Simulation summary

DFT (r2SCAN) gives orthorhombic CaCu5Al7 (No. 44) a r2SCAN-calculated chlorine adsorption energy ΔE_Cl of -1.76 eV.
DFT (r2SCAN) predicts that the (0001) face of trigonal Ni3Pt5 (No. 164) (slab: large) has a r2SCAN-calculated chlorine adsorption energy ΔE_Cl of -0.21 eV.
DFT (r2SCAN) gives the (1 1 0) face of AlAs a r2SCAN-calculated chlorine adsorption energy ΔE_Cl of -0.83 eV.
DFT (r2SCAN) predicts that orthorhombic Mg2Cu (No. 70) (slab: large) has a r2SCAN-calculated chlorine adsorption energy ΔE_Cl of -2.08 eV.